Relaxed structures from a DFT study of interstitial Ru in MgZnSe2 (P-4m2)

They can include metastable forms and reference structures, such as a clean host or a free molecule. Learned potentials proposed many of the starting structures, and made any amorphous part.

A periodic cell (Mg12RuSe24Zn12, charge +2), relaxed in r2SCAN+rVV10:
49
Lattice="-4.0806 -8.1612 -5.8158 4.0806 -8.1612 5.8158 -8.1612 4.0806 5.8158" pbc="T T T"
Zn -6.112 -6.214 -2.908
Zn -2.029 -10.423 -2.722
Zn -2.014 -5.927 -2.749
Se -5.95 -4.101 -1.661
Se -2.074 -8.18 -1.61
Se -6.179 -8.154 -1.461
Se -1.999 -3.948 -1.477
Se -2.067 -12.394 -1.436
Mg -7.917 -4.096 -0.169
Mg -4.137 -8.194 0.019
Mg -4.048 -4.068 0.028
Se -0.035 -10.204 1.449
Se 0.111 -14.425 1.535
Se -4.126 -6.129 1.498
Se -0.085 -6.098 1.489
Se -8.279 -6.014 1.523
Ru -10.215 -4.089 1.503
Se -8.265 -2.156 1.503
Se -4.1 -2.023 1.526
Se -4.12 -10.221 1.568
Se 0.099 -1.917 1.566
Zn 1.966 -6.162 2.826
Zn -2.037 -10.16 2.867
Zn -6.131 -6.065 2.907
Zn -2.105 -6.13 2.912
Zn -6.124 -2.108 2.917
Zn -6.134 -10.155 2.984
Zn -2.088 -1.981 2.954
Se 1.85 -8.168 4.215
Se -2.027 -4.063 4.245
Se -2.121 -8.169 4.293
Se -6.161 -8.103 4.283
Se -6.096 -4.086 4.313
Se -6.144 -0.059 4.284
Se -6.121 -12.234 4.516
Mg 3.84 -8.181 5.659
Mg -8.138 -8.219 5.838
Mg -4.145 -8.145 5.824
Mg -0.118 -8.132 5.844
Mg -8.151 -4.058 5.775
Mg -4.032 -4.071 5.825
Mg -0.064 -4.094 5.862
Mg -4.156 -0.019 5.858
Mg -8.112 0.053 5.851
Se -4.046 -6.109 7.382
Se -0.015 -6.113 7.405
Se -4.084 -2.053 7.402
Zn -6.159 -6.084 8.624
Zn -2.035 -6.149 8.821

A periodic cell (Mg12RuSe24Zn12, charge +4), relaxed in r2SCAN+rVV10 with forces of up to 0.16 eV/Å left:
49
Lattice="-4.0806 -8.1612 -5.8158 4.0806 -8.1612 5.8158 -8.1612 4.0806 5.8158" pbc="T T T"
Zn -2.054 -10.225 -2.875
Zn -6.554 -6.156 -2.634
Zn -2.01 -6.132 -2.641
Se -2.056 -12.268 -1.553
Se -6.105 -8.22 -1.579
Se -6.064 -4.097 -1.553
Se -2.034 -8.21 -1.504
Se -2.013 -4.063 -1.488
Mg -0.156 -12.106 0.027
Mg -8.084 -8.194 0.014
Mg -4.095 -8.179 -0.019
Mg -8.011 -4.229 0.025
Mg -4.045 -4.174 0.02
Mg -0.13 -0.174 0.01
Mg -0.053 -8.155 0.082
Mg -0.008 -4.134 0.064
Se 0.083 -14.305 1.506
Se -4.037 -10.228 1.476
Se -4.067 -2.075 1.469
Se -8.199 -2.034 1.491
Se -0.004 -10.188 1.582
Se -8.152 -6.192 1.581
Se -4.045 -6.194 1.56
Se 0.003 -6.138 1.565
Se 0.033 -2.098 1.553
Zn -6.13 -10.247 2.599
Zn -6.078 -5.724 2.645
Zn -2.03 -2.106 2.848
Zn -2.06 -10.187 2.903
Zn -1.994 -6.121 2.942
Zn 2.026 -6.134 2.911
Zn 1.986 -10.203 2.967
Zn -5.647 -2.06 3.222
Se -2.027 -8.177 4.276
Se 2.029 -8.157 4.275
Se -2.074 -4.084 4.261
Se -6.101 -12.02 4.413
Se -6.144 -8.433 4.383
Se -6.161 -4.091 4.36
Se -6.106 -0.006 4.35
Mg -0.03 -4.051 5.725
Mg 0.008 -8.188 5.775
Mg -3.978 -8.004 5.791
Mg -4.045 -4.106 5.808
Ru -6.112 -10.209 5.99
Se -0.031 -6.101 7.275
Se -4.141 -2.071 7.3
Se -4.136 -6.088 7.396
Zn -2.059 -6.588 8.405

A periodic cell (Mg12RuSe24Zn12, charge +4, net moment 2 μB), relaxed in r2SCAN+rVV10 with forces of up to 0.15 eV/Å left:
49
Lattice="-4.0806 -8.1612 -5.8158 4.0806 -8.1612 5.8158 -8.1612 4.0806 5.8158" pbc="T T T"
Zn -2.039 -10.189 -2.858
Zn -6.528 -6.107 -2.666
Zn -1.987 -6.111 -2.458
Se -1.997 -12.26 -1.57
Se -6.098 -8.171 -1.595
Se -6.095 -4.06 -1.533
Se -2.005 -8.23 -1.416
Se -2.023 -4.005 -1.385
Mg -0.095 -12.146 0.021
Mg -4.107 -8.157 -0.014
Mg -8.112 -8.138 -0.047
Mg -8.08 -4.149 0.001
Mg -0.11 -0.121 0.009
Mg -0.013 -8.175 0.134
Mg -4.09 -4.132 0.061
Mg 0.012 -4.09 0.113
Se -4.005 -10.233 1.428
Se -8.191 -6.137 1.53
Se -4.086 -2.031 1.49
Se 0.247 -14.297 1.607
Se 0.021 -10.232 1.601
Se -4.063 -6.177 1.569
Se 0.004 -6.127 1.577
Se -8.348 -1.997 1.579
Se 0.043 -2.034 1.579
Zn -6.139 -10.244 2.443
Zn -6.12 -5.738 2.635
Zn -2.056 -10.18 2.894
Zn -2.005 -6.11 2.943
Zn -2.041 -2.068 2.85
Zn 2.013 -10.211 2.981
Zn -5.7 -2.025 3.212
Se -6.137 -12.022 4.245
Se -6.14 -8.424 4.222
Se -2.059 -4.062 4.244
Se -2.039 -8.173 4.272
Se 2.047 -8.141 4.27
Se -6.185 -4.078 4.33
Se -6.146 0.042 4.32
Mg 0.006 -4.052 5.679
Ru -6.114 -10.205 5.841
Mg 0.009 -8.169 5.765
Mg -4.006 -8.024 5.772
Mg -4.059 -4.104 5.753
Se -4.176 -2.043 7.208
Se -0.02 -6.077 7.254
Se -4.153 -6.085 7.352
Zn -2.063 -6.507 8.389
Zn -6.117 -2.042 8.713

A periodic cell (Mg12RuSe24Zn12, net moment 2 μB), relaxed in r2SCAN+rVV10:
49
Lattice="-4.0806 -8.1612 -5.8158 4.0806 -8.1612 5.8158 -8.1612 4.0806 5.8158" pbc="T T T"
Zn -6.127 -6.169 -2.942
Zn -2.034 -10.266 -2.848
Zn -2.054 -6.062 -2.847
Se -6.039 -4.094 -1.605
Se -2.054 -12.274 -1.528
Se -6.129 -8.169 -1.521
Se -2.031 -4.052 -1.539
Se -2.055 -8.167 -1.43
Mg -8.016 -4.082 -0.073
Mg -8.155 -8.155 0.017
Mg -4.116 -8.17 0.032
Mg -4.064 -4.085 0.001
Se -0.033 -14.317 1.475
Se -4.095 -10.22 1.544
Se -0.007 -10.211 1.484
Se -8.111 -6.1 1.516
Se -4.075 -6.115 1.529
Se -0.012 -6.099 1.505
Ru -10.197 -4.079 1.545
Se -8.12 -2.064 1.51
Se -4.077 -2.041 1.513
Se -0.03 -2.018 1.5
Zn -6.119 -10.21 2.949
Zn -2.03 -10.187 2.878
Zn -6.098 -6.103 2.927
Zn -2.037 -6.12 2.903
Zn -6.103 -2.05 2.906
Zn -2.046 -2.035 2.899
Se 1.951 -8.164 4.217
Se -6.112 -8.156 4.298
Se -2.059 -8.163 4.271
Se -6.095 -4.072 4.31
Se -2.032 -4.081 4.28
Se -6.107 -0.01 4.301
Se -6.111 -12.244 4.358
Mg 3.952 -8.174 5.718
Mg -8.16 -8.18 5.798
Mg -4.075 -8.17 5.828
Mg -0.04 -8.162 5.813
Mg -8.138 -4.067 5.815
Mg -4.053 -4.079 5.825
Mg -0.014 -4.085 5.824
Mg -8.15 0.019 5.805
Se -0.022 -6.126 7.343
Se -4.063 -6.12 7.353
Se -4.066 -2.042 7.357
Zn -6.136 -6.124 8.666
Zn -6.135 -2.038 8.674
Zn -2.037 -6.117 8.767

A periodic cell (Mg12RuSe24Zn12, charge -2), relaxed in r2SCAN+rVV10:
49
Lattice="-4.0806 -8.1612 -5.8158 4.0806 -8.1612 5.8158 -8.1612 4.0806 5.8158" pbc="T T T"
Ru -3.193 -8.248 -3.229
Zn -6.252 -5.978 -2.908
Se -6.092 -8.165 -1.643
Se -1.965 -12.292 -1.521
Se -6.358 -4.062 -1.45
Se -2.095 -4.081 -1.544
Se -1.745 -8.019 -1.23
Mg -3.982 -8.166 -0.175
Mg -4.04 -12.223 -0.062
Mg -4.226 -4.098 -0.118
Mg -8.05 -8.152 -0.034
Mg -9.309 -4.125 0.986
Se -0.217 -2.022 1.305
Se -0.26 -14.295 1.422
Se -4.052 -10.174 1.443
Se -3.996 -6.13 1.432
Se -4.152 -2.053 1.439
Se 0.02 -10.28 1.542
Se 0.119 -6.09 1.491
Se -8.067 -1.932 1.531
Se -7.961 -6.228 1.551
Zn -1.963 -6.122 2.795
Zn -2.101 -2.049 2.775
Zn -2.053 -10.312 2.921
Zn -6.037 -10.23 2.887
Zn 2.038 -10.238 2.908
Zn -5.957 -6.153 2.872
Zn -10.187 -2.014 2.887
Zn -6.098 -2.018 2.914
Zn -10.057 -6.145 3.018
Se -1.998 -8.152 4.183
Se 1.992 -8.152 4.18
Se -1.978 -4.082 4.2
Se -6.093 -12.23 4.277
Se -6.033 -8.187 4.286
Se -5.962 -4.096 4.265
Se -6.063 0.022 4.304
Mg -8.17 -0.01 5.736
Mg -8.085 -8.205 5.799
Mg -3.977 -8.157 5.774
Mg 0.001 -8.154 5.766
Mg -3.948 -4.09 5.797
Mg -7.883 -4.14 5.917
Se -4.086 -6.12 7.323
Se -0.106 -6.109 7.267
Se -3.999 -2.047 7.302
Zn -2.065 -6.093 8.733
Zn -6.036 -2.016 8.687
Mg -4.136 -4.04 11.502

A periodic cell (Mg12RuSe24Zn12, charge -1, net moment 1 μB), relaxed in r2SCAN+rVV10:
49
Lattice="-4.0806 -8.1612 -5.8158 4.0806 -8.1612 5.8158 -8.1612 4.0806 5.8158" pbc="T T T"
Ru -3.136 -8.207 -3.184
Zn -6.224 -5.994 -2.899
Se -1.992 -12.256 -1.565
Se -6.066 -8.164 -1.617
Se -2.084 -4.085 -1.56
Se -6.341 -4.082 -1.451
Se -1.881 -8.108 -1.158
Mg -4.051 -12.227 -0.059
Mg -8.064 -8.187 -0.055
Mg -4.215 -4.099 -0.12
Mg -4.089 -8.163 0.017
Mg -9.249 -4.096 0.938
Se -0.159 -2.019 1.339
Se -0.195 -14.31 1.422
Se -4.102 -2.056 1.437
Se -0.003 -10.285 1.517
Se -4.074 -10.223 1.499
Se -7.934 -6.214 1.48
Se -4.026 -6.085 1.488
Se 0.074 -6.06 1.481
Se -8.008 -1.935 1.494
Zn -1.981 -6.114 2.827
Zn -2.083 -2.041 2.805
Zn -2.046 -10.321 2.938
Zn -6.066 -10.247 2.91
Zn -9.972 -6.18 2.872
Zn -5.991 -6.137 2.917
Zn -10.062 -1.986 2.851
Zn -6.047 -2.022 2.905
Se 1.956 -8.157 4.15
Se -2 -8.158 4.18
Se -1.991 -4.069 4.213
Se -6.116 -12.246 4.305
Se -6.048 -8.189 4.28
Se -6.013 -4.08 4.279
Se -6.056 0.019 4.279
Mg -8.152 0.005 5.709
Mg -8.105 -8.198 5.763
Mg -0.011 -8.155 5.766
Mg -3.984 -8.134 5.753
Mg -3.976 -4.087 5.798
Mg -7.921 -4.11 5.937
Se -4.076 -6.119 7.32
Se -0.069 -6.112 7.276
Se -4.016 -2.05 7.312
Zn -6.132 -6.165 8.683
Zn -2.047 -6.091 8.721
Zn -6.067 -2.011 8.666
Mg -4.188 -4.062 11.46

A periodic cell (Mg12RuSe24Zn12, charge +1, net moment 1 μB), relaxed in r2SCAN+rVV10:
49
Lattice="-4.0806 -8.1612 -5.8158 4.0806 -8.1612 5.8158 -8.1612 4.0806 5.8158" pbc="T T T"
Zn -6.1 -6.237 -2.904
Zn -2.169 -10.374 -2.838
Se -2.091 -8.182 -1.598
Se -6.001 -4.119 -1.639
Se -2.086 -12.334 -1.479
Se -6.181 -8.206 -1.477
Se -2.032 -4.03 -1.547
Mg -7.934 -4.002 -0.077
Mg -4.133 -8.187 0.005
Mg -4.058 -4.09 -0.001
Mg -0.021 -4.121 0.007
Mg -8.199 -8.114 0.078
Se -0.032 -10.245 1.444
Se 0.061 -14.439 1.5
Se -0.072 -6.167 1.49
Se -4.134 -6.129 1.508
Se -8.254 -5.981 1.547
Ru -10.221 -4.085 1.509
Se -0.101 -2.089 1.537
Se -8.064 -1.981 1.492
Se -4.085 -2.043 1.509
Se -4.12 -10.219 1.564
Zn -2.033 -10.194 2.866
Zn -2.095 -6.144 2.897
Zn 1.969 -6.145 2.856
Zn -6.146 -6.018 2.933
Zn -6.066 -1.995 2.93
Zn -10.084 -1.899 2.921
Zn -6.123 -10.149 3.01
Zn -2.119 -2.085 2.961
Se 1.888 -8.179 4.222
Se -2.079 -8.178 4.266
Se -6.127 -8.077 4.303
Se -2.064 -4.127 4.304
Se -6.097 -4.018 4.319
Se -6.124 0.009 4.35
Se -6.111 -12.204 4.519
Mg 3.862 -8.277 5.721
Mg -8.152 -8.251 5.807
Mg -4.074 -8.06 5.823
Mg -0.089 -8.144 5.838
Mg -8.178 -4.111 5.752
Mg -0.056 -4.103 5.864
Mg -4.067 -4.032 5.867
Se -4.042 -6.058 7.414
Se -0.014 -6.128 7.404
Se -4.078 -2.004 7.424
Zn -6.167 -6.109 8.639
Zn -2.02 -6.098 8.848

A periodic cell (Mg12RuSe24Zn12, charge +3, net moment 1 μB), relaxed in r2SCAN+rVV10:
49
Lattice="-4.0806 -8.1612 -5.8158 4.0806 -8.1612 5.8158 -8.1612 4.0806 5.8158" pbc="T T T"
Zn -6.138 -6.213 -2.894
Zn -2.01 -10.482 -2.725
Zn -2.023 -5.856 -2.739
Se -2.068 -8.172 -1.664
Se -5.92 -4.098 -1.678
Se -6.18 -8.155 -1.462
Se -1.994 -3.907 -1.454
Se -2.072 -12.42 -1.421
Mg -7.876 -4.101 -0.191
Mg -4.151 -8.201 0.024
Mg -4.047 -4.069 0.038
Se -0.043 -10.202 1.447
Se -4.121 -6.136 1.49
Se -0.096 -6.104 1.491
Se -8.28 -6.004 1.532
Ru -10.21 -4.091 1.508
Se -8.286 -2.173 1.52
Se -4.101 -2.015 1.513
Se 0.123 -14.438 1.556
Se -4.115 -10.228 1.572
Se 0.12 -1.899 1.582
Zn 1.96 -6.175 2.814
Zn -2.036 -10.152 2.868
Zn -6.098 -6.062 2.916
Zn -2.113 -6.138 2.919
Zn -6.091 -2.118 2.924
Zn -6.133 -10.127 2.961
Zn -2.126 -1.985 2.972
Se 1.826 -8.17 4.214
Se -2.023 -4.066 4.233
Se -2.135 -8.175 4.298
Se -6.169 -8.101 4.283
Se -6.09 -4.087 4.312
Se -6.145 -0.066 4.28
Se -6.114 -12.236 4.546
Mg 3.813 -8.174 5.638
Mg -8.136 -8.209 5.841
Mg -4.154 -8.128 5.821
Mg -0.137 -8.122 5.842
Mg -8.132 -4.059 5.779
Mg -4.023 -4.067 5.819
Mg -0.08 -4.094 5.865
Mg -8.098 0.039 5.858
Mg -4.158 -0.039 5.851
Se -4.046 -6.101 7.383
Se -0.019 -6.109 7.408
Se -4.087 -2.057 7.407
Zn -6.163 -6.071 8.604
Zn -2.038 -6.177 8.8

A periodic cell (Mg12RuSe24Zn12, charge +3, net moment 1 μB), relaxed in r2SCAN+rVV10:
49
Lattice="-4.0806 -8.1612 -5.8158 4.0806 -8.1612 5.8158 -8.1612 4.0806 5.8158" pbc="T T T"
Zn -6.152 -6.054 -2.947
Zn -2.12 -6.12 -2.815
Se -2.006 -12.286 -1.586
Se -6.235 -8.296 -1.547
Se -2.02 -8.162 -1.48
Se -6.067 -4.078 -1.503
Se -2.008 -4.087 -1.457
Mg -4.042 -12.215 -0.058
Mg -8.154 -4.048 -0.072
Mg -0.011 -12.299 0.019
Mg -4.075 -8.241 -0.007
Mg -4.046 -4.134 0.05
Mg -8.091 -7.906 0.227
Se 0.202 -2.051 1.412
Se -3.993 -10.241 1.51
Se 0.075 -10.227 1.486
Se -4.075 -6.187 1.505
Se -0.022 -6.117 1.549
Se -8.301 -2.057 1.498
Se -0.02 -14.333 1.575
Se -8.078 -5.917 1.663
Se -4.043 -2.04 1.678
Zn -1.733 -2.09 2.732
Zn -6.01 -10.22 2.834
Zn -6.354 -2.048 2.779
Zn 2.029 -10.257 2.945
Zn -1.939 -10.216 2.887
Zn -2.075 -6.219 2.876
Zn 1.999 -6.156 2.876
Zn -6.006 -6.143 2.945
Zn -10.132 -6.106 2.989
Se -6.11 -12.251 4.215
Se -6.155 -8.207 4.247
Se 2.089 -8.181 4.249
Se -2.002 -8.198 4.309
Se -5.924 -3.971 4.338
Se -2.133 -4.011 4.257
Ru -4.035 -2.058 4.332
Se -5.912 -0.125 4.311
Mg -4.091 -8.226 5.744
Mg -8.121 -12.201 5.767
Mg 0.058 -8.13 5.799
Mg -8.089 -0.078 5.791
Mg -8.134 -4.066 5.853
Mg -3.982 -4.385 6.027
Se -4.051 -2.072 7.093
Se 0.029 -6.099 7.285
Se -4.027 -6.359 7.48
Zn -1.92 -6.139 8.702

A periodic cell (Mg12RuSe24Zn12, charge +3, net moment 3 μB), relaxed in r2SCAN+rVV10:
49
Lattice="-4.0806 -8.1612 -5.8158 4.0806 -8.1612 5.8158 -8.1612 4.0806 5.8158" pbc="T T T"
Zn -6.18 -6.08 -3.005
Zn -2.091 -6.15 -2.843
Se -6.256 -8.305 -1.591
Se -6.087 -4.096 -1.583
Se -2.064 -12.25 -1.477
Se -2.008 -8.161 -1.467
Se -1.934 -4.113 -1.508
Mg -4.031 -4.194 -0.124
Mg -4.123 -12.167 -0.014
Mg -4.089 -8.252 -0.022
Mg -8.095 -4.12 -0.046
Mg -0.029 -12.27 0.067
Mg 0.032 -8.116 0.065
Mg -8.058 -8.062 0.316
Se -8.296 -2.071 1.446
Se -4.045 -2.063 1.418
Se 0.262 -2.084 1.409
Se 0.076 -10.194 1.52
Se -4.107 -6.159 1.457
Se -0.01 -14.341 1.578
Se -4.093 -10.205 1.558
Se 0.017 -6.106 1.611
Se -8.059 -5.988 1.675
Zn -6.376 -2.078 2.725
Zn -1.688 -2.093 2.675
Zn -1.992 -10.204 2.838
Zn -2.104 -6.218 2.81
Zn 2.059 -10.242 2.943
Zn -6.061 -10.201 2.994
Zn -5.994 -6.158 2.968
Zn -10.094 -6.124 3.028
Zn 2.037 -6.13 2.999
Ru -4.038 -2.068 3.963
Se -2.208 -3.997 4.24
Se -6.061 -12.29 4.296
Se -2.054 -8.178 4.252
Se 2.098 -8.204 4.296
Se -6.144 -8.15 4.348
Se -5.904 -3.962 4.341
Se -5.857 -0.155 4.299
Mg 0.014 -8.091 5.684
Mg -8.103 -12.221 5.788
Mg -4.068 -8.168 5.779
Mg -8.051 -0.12 5.791
Mg -4.015 -4.21 6.149
Se -0.011 -6.116 7.25
Se -4.053 -2.049 7.449
Se -4 -6.293 7.481
Zn -1.913 -6.122 8.724

A periodic cell (Mg12RuSe24Zn12, charge +2), relaxed in r2SCAN+rVV10:
49
Lattice="-4.0806 -8.1612 -5.8158 4.0806 -8.1612 5.8158 -8.1612 4.0806 5.8158" pbc="T T T"
Mg -4.081 -8.142 -5.763
Zn -2.072 -10.246 -2.851
Zn -6.194 -6.175 -2.904
Zn -2.086 -6.144 -2.945
Se -2.046 -4.116 -1.558
Se -6.12 -8.185 -1.496
Se -2.03 -8.168 -1.545
Se -6.243 -4.006 -1.524
Se -2.039 -12.249 -1.444
Mg -4.062 -8.143 0.004
Mg -4.093 -4.054 -0.038
Mg -0.038 -4.121 0.029
Mg -4.084 -12.272 0.066
Mg -8.126 -4.342 0.206
Se -8.171 -2.064 1.336
Se 0.146 -10.209 1.452
Se -4.089 -6.101 1.486
Se -4.043 -2.07 1.525
Se 0.031 -2.059 1.519
Se -0.06 -14.277 1.574
Se -4.07 -10.191 1.643
Se -0.04 -6.155 1.58
Se -8.141 -6.327 1.662
Zn -6.318 -10.22 2.796
Zn -1.816 -10.228 2.763
Zn -6.088 -2.057 2.836
Zn -6.039 -6.162 2.914
Zn -2.101 -6.099 2.887
Zn -1.999 -2.056 2.908
Zn 2.077 -10.183 2.993
Zn 1.954 -6.117 3
Se -6.141 -4.094 4.238
Ru -4.079 -10.21 4.345
Se -5.96 -8.27 4.343
Se -2.17 -8.266 4.291
Se -2.019 -4.093 4.317
Se -6.18 -0.033 4.263
Se -5.991 -12.151 4.371
Se 2.024 -8.158 4.354
Mg -8.117 -8.23 5.816
Mg -0.043 -8.222 5.825
Mg -8.155 -4.047 5.791
Mg -4.102 -4.047 5.763
Mg -4.124 -0.059 5.77
Mg -4.04 -7.938 6.033
Se -0.027 -6.17 7.341
Se -4.213 -2.055 7.34
Se -4.032 -5.942 7.475
Zn -1.965 -6.109 8.785

A periodic cell (Mg12RuSe24Zn12, charge +1, net moment 1 μB), relaxed in r2SCAN+rVV10:
49
Lattice="-4.0806 -8.1612 -5.8158 4.0806 -8.1612 5.8158 -8.1612 4.0806 5.8158" pbc="T T T"
Zn -2.013 -10.165 -2.869
Zn -6.204 -6.141 -2.904
Se -2.111 -12.218 -1.511
Se -6.17 -8.151 -1.5
Se -1.952 -8.073 -1.484
Se -1.917 -4.179 -1.515
Se -6.1 -4.106 -1.547
Mg -8.195 -4.138 -0.122
Mg -0.047 -12.253 -0.037
Mg -4.098 -8.112 0.009
Mg -4.046 -4.139 -0.044
Mg -0.015 -8.253 0.208
Mg 0.003 -3.981 0.198
Se -8.214 -2.048 1.309
Se -8.258 -6.134 1.445
Se -4.034 -2.057 1.448
Se -0.102 -14.301 1.478
Se -4.099 -10.186 1.496
Se 0.006 -10.316 1.607
Se -4.147 -6.094 1.555
Se -0.042 -6.111 1.583
Se -0.007 -1.933 1.622
Zn -6.1 -2.066 2.636
Zn -10.304 -2.064 2.684
Zn -6.157 -10.193 2.848
Zn -6.256 -6.112 2.834
Zn -2.088 -10.231 2.902
Zn -2.113 -6.102 2.931
Zn 2.016 -6.117 2.947
Zn -2.069 -2.023 2.954
Se -6.17 -12.266 4.205
Se -2.056 -8.173 4.247
Se -6.204 -8.142 4.221
Se -6.308 -4.011 4.245
Ru -8.193 -2.042 4.21
Se -6.288 -0.085 4.24
Se 2.024 -8.204 4.267
Se -2.126 -4.066 4.301
Mg -4.136 -8.116 5.684
Mg -0.023 -8.151 5.768
Mg -0.08 -4.089 5.831
Mg -4.202 -4.017 5.768
Mg -4.185 -0.048 5.77
Se -4.143 -6.107 7.234
Se -0.065 -6.152 7.339
Se -4.152 -2.034 7.336
Zn -2.151 -6.146 8.643
Zn -6.063 -6.175 8.719
Mg -4.094 -4.093 11.582

A periodic cell (Mg12RuSe24Zn12, net moment 2 μB), relaxed in r2SCAN+rVV10 with forces of up to 0.10 eV/Å left:
49
Lattice="-4.0806 -8.1612 -5.8158 4.0806 -8.1612 5.8158 -8.1612 4.0806 5.8158" pbc="T T T"
Zn -2.053 -10.194 -2.894
Zn -6.124 -6.12 -2.886
Se -1.973 -4.09 -1.583
Se -2.038 -12.239 -1.511
Se -6.124 -8.157 -1.511
Se -2.061 -8.163 -1.498
Se -6.116 -4.082 -1.493
Mg -8.252 -4.108 -0.078
Mg -3.976 -4.076 -0.069
Mg -4.068 -12.227 0.023
Mg -0.023 -12.241 0.037
Mg -8.148 -8.138 0.022
Mg -4.097 -8.131 0.029
Mg 0.002 -4.078 0.021
Mg -0.024 0.001 0.007
Mg -0.043 -8.151 0.053
Se -0.013 -14.291 1.54
Se -4.08 -10.183 1.547
Se -8.19 -6.098 1.536
Se -4.053 -6.079 1.536
Se -8.173 -2.093 1.508
Se -4.042 -2.054 1.513
Se 0.002 -2.033 1.532
Se -0.021 -10.206 1.558
Se -0.006 -6.1 1.558
Ru -6.121 -4.099 1.652
Zn -6.13 -10.199 2.891
Zn -2.054 -10.196 2.946
Zn -2.036 -6.086 2.942
Zn 2.039 -6.112 2.921
Zn -10.196 -2.084 2.896
Zn -2.03 -2.037 2.914
Zn -6.122 -6.204 3.038
Zn -6.103 -1.952 2.99
Se -6.185 -12.245 4.244
Se -6.128 -8.206 4.338
Se 2.035 -8.162 4.282
Se -2.039 -8.148 4.304
Se -2.027 -4.055 4.323
Se -6.111 0.049 4.308
Se -6.133 -4.075 4.436
Mg -4.063 -8.195 5.834
Mg 0.007 -8.166 5.818
Mg -4.054 -4.066 5.851
Se -4.081 -6.139 7.327
Se 0.008 -6.121 7.345
Se -4.086 -2.014 7.356
Zn -6.115 -6.108 8.706
Zn -2.047 -6.114 8.687

A periodic cell (Mg12RuSe24Zn12, charge -1, net moment 1 μB), relaxed in r2SCAN+rVV10 with forces of up to 0.13 eV/Å left:
49
Lattice="-4.0806 -8.1612 -5.8158 4.0806 -8.1612 5.8158 -8.1612 4.0806 5.8158" pbc="T T T"
Zn -6.179 -6.239 -2.872
Zn -2.049 -5.878 -2.79
Se -2.121 -12.11 -1.63
Se -6.095 -4.16 -1.592
Se -6.164 -8.22 -1.454
Se -2.063 -7.969 -1.385
Se -2.068 -3.935 -1.391
Mg -0.16 -12.245 -0.119
Mg -0.117 -0.128 -0.05
Mg -4.105 -8.168 0.046
Mg -8.102 -4.303 -0.044
Mg -0.03 -8.172 0.067
Mg -4.157 -4.087 0.062
Mg -0.008 -4.061 0.113
Ru -10.123 -2.546 0.732
Se -0.278 -14.311 1.325
Se -7.739 -2.169 1.324
Se -0.051 -10.261 1.509
Se -4.105 -10.244 1.512
Se -8.182 -6.202 1.606
Se -4.123 -6.126 1.578
Se -0.024 -6.132 1.57
Se -4.048 -2.056 1.593
Se 0.019 -2.026 1.595
Zn -10.172 -4.653 2.086
Zn -6.159 -10.227 2.846
Zn -2.079 -10.228 2.902
Zn 1.959 -10.184 2.893
Zn -2.059 -6.131 2.931
Zn -1.997 -2.079 2.944
Zn -6.151 -6.159 2.951
Zn 1.986 -6.025 3.029
Zn -6.02 -2.114 3.058
Se -6.156 -12.253 4.24
Se -6.162 -8.237 4.311
Se -2.086 -8.185 4.278
Se 1.939 -8.166 4.252
Se -2.057 -4.116 4.341
Se -6.165 -0.029 4.345
Se -6.13 -4.153 4.383
Mg -4.132 -8.248 5.841
Mg -0.059 -8.207 5.832
Mg 0.066 -4.136 5.782
Mg -4.074 -4.147 5.875
Mg -4.133 -0.043 5.889
Se -4.138 -6.204 7.366
Se -0.052 -6.164 7.354
Se -4.155 -2.101 7.366
Zn -2.087 -6.194 8.713

A periodic cell (Mg12RuSe24Zn12, charge +2), relaxed in r2SCAN+rVV10:
49
Lattice="-4.0806 -8.1612 -5.8158 4.0806 -8.1612 5.8158 -8.1612 4.0806 5.8158" pbc="T T T"
Zn -6.146 -6.098 -2.939
Zn -2.096 -6.125 -2.84
Se -2.013 -12.289 -1.577
Se -6.216 -8.272 -1.542
Se -2.02 -8.161 -1.479
Se -6.069 -4.093 -1.513
Se -2.004 -4.096 -1.463
Mg -4.06 -12.218 -0.055
Mg -8.149 -4.058 -0.063
Mg -0.002 -12.288 0.009
Mg -4.09 -8.228 -0.011
Mg -4.05 -4.116 0.047
Mg -8.084 -7.945 0.201
Se 0.177 -2.051 1.436
Se -3.998 -10.235 1.508
Se 0.073 -10.226 1.499
Se -4.076 -6.175 1.504
Se -8.256 -2.063 1.51
Se -0.011 -14.323 1.56
Se -0.03 -6.12 1.555
Se -8.081 -5.953 1.649
Se -4.036 -2.038 1.626
Zn -1.788 -2.07 2.742
Zn -6.046 -10.22 2.808
Zn -6.283 -2.063 2.787
Zn 2.047 -10.252 2.947
Zn -1.951 -10.219 2.891
Zn -2.084 -6.18 2.894
Zn -10.137 -6.11 2.983
Zn -6.009 -6.119 2.953
Se -6.102 -12.253 4.218
Se -6.143 -8.204 4.246
Se -2.004 -8.189 4.303
Se 2.086 -8.173 4.253
Se -2.132 -4.012 4.273
Ru -4.044 -2.056 4.33
Se -5.926 -0.113 4.329
Se -5.951 -3.999 4.355
Mg -8.117 -12.214 5.77
Mg -4.087 -8.228 5.754
Mg 0.054 -8.147 5.803
Mg -8.083 -0.071 5.799
Mg -8.123 -4.066 5.851
Mg -4.006 -4.351 6.005
Se -4.056 -2.073 7.132
Se 0.028 -6.104 7.287
Se -4.023 -6.335 7.463
Zn -1.922 -6.163 8.719
Zn -6.135 -2.073 8.66
